formula	space group	case	method	result
Cu2ZnSiSe2S2	Fmm2	-	r2SCAN shifted to the HSE06 gap	index of refraction for a-polarized light (589 nm) 2.79; index of refraction for b-polarized light (589 nm) 2.90; refractive index nc at 589 nm 2.91
PtPTe	Pbcn	-	r2SCAN+rVV10	hole density-of-states effective mass 2.8 mₑ; VB effective density of states at 300 K 1.1e+20 per cm³; energy separation ΔE to the next valence band 0.00 eV
C22H24N6O12Zn2	P-1	-	HSE06	computed direct band gap 4.96 eV; computed E_gap with SO coupling 4.96 eV
MnCo3Ir12	P4/mmm	-	r2SCAN	Mn magnetic moment 3.43 μ_B
AgAu14Ge	Amm2	-	r2SCAN	atomic volume 18 Å³ per atom
YZrSn	P4/nmm	-	r2SCAN	interband ε2 averaged over 800–2500 nm 21
Ca4CuP3	P6_3/mmc	-	r2SCAN	computed direct band gap 1.33 eV
Ca3C3Se	P1	-	r2SCAN	average Bader charge of Ca 1.46 e; average Bader charge of C -0.96 e; average Bader charge of Se -1.50 e
Ag3BS3	C2/c	-	r2SCAN	distance to the convex hull 0.0 meV per atom; cohesive energy 3.65 eV/atom; crystal density 5.24 g/cc
PtAgAuZn	P4mm	-	r2SCAN	free-carrier plasma frequency 7.43 eV; vF,rms 11.5 ×10⁵ m/s; λ × ρ0 10.6 ×10⁻¹⁶ Ω m²; minimum plasma frequency 7.42 eV; maximum plasma frequency 7.44 eV; ρλ product along the best axis 10.2 ×10⁻¹⁶ Ω m²
C7H7ClN2S	P-1	-	HSE06	computed band-gap energy 4.4 eV
C17H13BrClNO	P-1	-	r2SCAN+rVV10	effective mass of electrons 5.50 mₑ
Li2Cu2F5	P2_1/m	-	r2SCAN	magnetic moment 0.1 μ_B/atom
Hf2PtCu	P2_1/m	-	r2SCAN	bare intraband plasma frequency ħω_p 3.06 eV; minimum unscreened plasma energy over polarizations 2.63 eV; lowest plasmon excitation energy 15.48 eV; quasi-static Q_LSPR (−ε1/ε2) at 633 nm 0.16; opaque-surface solar absorptance α_sol 45 %; visible transmittance T_vis at a film thickness of 10 nm 28 %
Tl4Bi2S5	Pnma	-	r2SCAN+rVV10	electron effective mass me* along the c direction 0.20 mₑ; electron effective mass along a 0.28 mₑ; electron effective mass along b 0.44 mₑ
Ti3SnN2	P6_3/mmc	-	r2SCAN	free-carrier plasma frequency 3.75 eV; vF,rms 3.25 ×10⁵ m/s; λ × ρ0 12.8 ×10⁻¹⁶ Ω m²; minimum plasma frequency 3.68 eV; maximum plasma frequency 3.78 eV; ρλ product along the best axis 12.5 ×10⁻¹⁶ Ω m²
Cr3CoRh4	I4/mmm	-	r2SCAN	magnetic moment 0.0 μ_B/atom
Ni3Au2Sn2	R-3m	-	r2SCAN	Ni 3d projected DOS at the Fermi level (states/eV per Ni atom) 0.56; Au 5d projected DOS at the Fermi level (states/eV per Au atom) 0.11; Sn 5s projected DOS at the Fermi level (states/eV per Sn atom) 0.069; Sn 5p projected DOS at the Fermi level (states/eV per Sn atom) 0.35
Li2Sc2NpS6	C2/m	237Np Mössbauer effect	r2SCAN	δIS (Np, rel. to NpAl2) -5 mm/s
CeAsO3	P2_1/m	-	r2SCAN+U	logarithmic volume derivative of the magnetic moment 0.07; bulk modulus of elasticity 107 GPa
Zr4NbC5	I4/mmm	-	r2SCAN	free-carrier plasma frequency 4.28 eV; vF,rms 6.59 ×10⁵ m/s; λ × ρ0 18.0 ×10⁻¹⁶ Ω m²; minimum plasma frequency 4.17 eV; maximum plasma frequency 4.50 eV; ρλ product along the best axis 16.8 ×10⁻¹⁶ Ω m²
La6YAl	P4/mmm	-	r2SCAN	average Bader charge of La 0.25 e; average Bader charge of Y 0.05 e; average Bader charge of Al -1.53 e
Y2ZnSe	R-3m	-	r2SCAN	occupation n_4d per Y atom 2.3; occupied Y 4d band centre relative to EF -2.13 eV; occupation n_3d per Zn atom 9.9; occupied Zn 3d band centre relative to EF -7.15 eV; occupation n_4p per Se atom 4.6; occupied Se 4p band centre relative to EF -4.52 eV
YPdCuSn2	I-4m2	-	r2SCAN	average Bader charge of Y 1.70 e; average Bader charge of Pd -0.83 e; average Bader charge of Cu -0.20 e; average Bader charge of Sn -0.34 e